Calculated properties

* barium magnesium hafnium sulfide (Ba₂MgHfS₅) in Cmc2₁: r2SCAN+rVV10 calculated non-polar reference's band gap 0.81 eV
* calcium gallium oxide (CaGa₂O₄) in Pna2₁: r2SCAN calculated non-polar reference's band gap 2.44 eV
* RbH2I3O9 in P1: r2SCAN calculated non-polar reference's band gap 4.04 eV
* alpha-Li₂MnSnS₄: r2SCAN calculated non-polar reference's band gap 0.35 eV
* bismuth niobium oxide (Bi₅Nb₃O₁₅) in Pnc2: r2SCAN+rVV10 calculated non-polar reference's band gap 0.70 eV
* Mg5Te4Se in P3m1: r2SCAN+rVV10 calculated non-polar reference's band gap 1.55 eV
* calcium gold nitride (Ca₂AuN) in R3m: r2SCAN calculated non-polar reference's band gap 0.94 eV
* calcium cadmium phosphide (Ca₂CdP₂) in Cmc2₁: r2SCAN calculated non-polar reference's band gap 0.83 eV